Simulation summary

| Formula | Space group | Case | Functional | Remark | Result |
|---|---|---|---|---|---|
| MgBi2O6 | P42/mnm | F substituting for O (site 1 of 2), 1 in 24 | r²SCAN | - | lattice constant a 4.852 Å; lattice constant c 9.862 Å; mean distance from the doped site to its 3 nearest neighbours 2.245 Å; change in volume per atom 1.401 % |
| trigonal Nb6Mn3O11 | No. 164 | neutral Mn vacancy (6-fold site), 40-atom cell | r²SCAN+rVV10 | not the ground state | calculated widest gap near the Fermi level 0.518 eV; calculated gap between filled and empty levels 0.000 eV |
| tetragonal ScAl5N6 | No. 115 | neutral N vacancy (site 2 of 3), 48-atom cell, from the pure elements | rSCAN | doubtful: it includes the strain energy of another functional's geometry | formation energy 6.10 eV |
| monoclinic Y4BiAsTe2 | No. 10 | - | PBEsol | - | density of states within about 0.4 eV of the Fermi level 0.378 states/eV per atom |
| tetragonal ordered AlP0.25As0.5Sb0.25 (1 0 0) | No. 121 | 14.4 Å film | HSE06 | - | electron affinity 4.50 eV |
| tetragonal YRh2GaSi (1 0 0) | No. 129 | 8.1 Å film | HISS | doubtful: it includes the strain energy of another functional's geometry | surface energy 1.68 J/m² |
| monoclinic BaMoO4 (barium molybdate) | No. 11 | (0 0 1)-oriented surface, 14.9 Å film | r²SCAN | - | electron affinity 1.55 eV |
| trigonal Nb3VN4 (11-20) | No. 156 | 6.2 Å film | r²SCAN+SOC | doubtful: it includes the strain energy of another functional's geometry | surface energy 1.44 J/m² |